DFT results

Within r2SCAN+rVV10, CdAlSbSe (Pca2₁) is found to have a mass per unit volume of 4.95 g/cc, an energy relative to the most stable decomposition products of 8 meV atom⁻¹ and a cohesive energy per atom of 3.15 eV per atom.
Ti₂V₃N₅ (C2/m) was studied in r2SCAN, where its mean atomic volume equals 9.2 Å³ per atom.
Within HSE06, Mg₃(BO₃)(CO₃)(OH) (P1̄) is found to have a ΔE_f of -2.30 eV per atom.
Within r2SCAN, the (01-12) surface of MgTiWO6 (P3) is found to have a γ_surf of 1.26 J m-2.
YRu₂O₆ (Pbcn) was studied in r2SCAN, where its ΔE_f equals -1.91 eV per atom.
Nb2O3 (C2/c) (element: Li) was studied in r2SCAN, where its gravimetric capacity when filled with Li equals 111 mAh/g.
Within r2SCAN, Cu₂RuO₆ (P1) is found to have a maximum atomic magnetic moment μ_max of 1.02 Bohr magnetons, a saturation magnetization of 0.00 T and an abs((N_↑ − N_↓)/(N_↑ + N_↓)) at E_F of 6 %.
Within r2SCAN+rVV10, GeIrF₈ (C2) is found to have a mean atomic volume of 11.6 Å³ per atom.
Within r2SCAN+rVV10, K4Mo2O7(O2) (Cm) is found to have a mass per unit volume of 3.27 g/cc, an energy relative to the most stable decomposition products of 59 meV atom⁻¹ and a cohesive energy per atom of 4.84 eV per atom.
In₇Ge₃ (P3̄m1) was studied in r2SCAN, where its ΔE_f equals 0.01 eV per atom.
LaNbO₃(O₂) (P2₁/c) was studied in r2SCAN+rVV10, where its calculated direct band gap equals 3.40 eV.
tungsten oxytrichloride (P4̄2₁m) was studied in r2SCAN+U+rVV10, where its ΔE_f equals -1.35 eV per atom. In the lab, WOCl3 (phase not stated) shows a formation enthalpy of -694.1 kJ/mol (single crystal).
SrCa₂RuH₈ (P3̄m1) was studied in HSE06, where its calculated direct band gap equals 4.27 eV.
a Mn₂IrPt(212) slab (P4/mmm) was studied in r2SCAN, where its γ_surf equals 2.24 J m-2.
Within r2SCAN, SrIrIn (P4/nmm) is found to have a mass per unit volume of 8.25 g/cc, an energy relative to the most stable decomposition products of 80 meV atom⁻¹, a cohesive energy per atom of 4.19 eV per atom and a DOS at the Fermi level of 0.15 per eV per atom.
MnCoGe2 (P6/mmm) was studied in r2SCAN, where its mean atomic volume equals 14.3 Å³ per atom.
LaMnNi2 (Cmcm) was studied in r2SCAN (remark: the magnetic order is undecided), where its magnetic moment per atom equals 1.14 μB per atom.
SrZn₂MoN₄ (P2₁3) was studied in r2SCAN, where its ΔE_f equals -0.55 eV per atom.
Within r2SCAN, Sc₃Ga₂ (P3̄m1) is found to have a mass per unit volume of 4.19 g/cc, an energy relative to the most stable decomposition products of 221 meV atom⁻¹, a cohesive energy per atom of 3.97 eV per atom and a DOS at the Fermi level of 1.10 per eV per atom.
Within r2SCAN+rVV10, Ba₃SnO (P6₃/mmc) is found to have a magnetic moment per atom of 0.00 μB per atom.
Fe₂Rh₃BeAl₄ (P4/mmm) (double counting: fixed, bands: pbesol, kelvin: 600) was studied in PBEsol+DMFT at 600 K with a fixed double counting, paramagnetic, where its E_g (DMFT, paramagnetic) equals 0.0 eV, its mass enhancement m*/m from DFT+DMFT equals 2.18, its Sommerfeld constant per formula unit calculated within DMFT equals 52.9 mJ/(mol K²), its largest long-lived local moment along one axis in paramagnetic DMFT equals 0.92 Bohr magnetons and its largest instantaneous local magnetic moment along one axis from DMFT equals 1.89 Bohr magnetons.
Within r2SCAN, Ta₂W₂C₃ (R3̄m) is found to have a mean atomic volume of 11.8 Å³ per atom.
Within r2SCAN, GaHfN₂ (P6₃mc) is found to have a ΔE_f of -0.87 eV per atom.
Within PBEsol, τ-Co₂₀Al₃B₆ is found to have a modulus of elasticity in shear of 122 GPa and an elastic modulus of 316 GPa.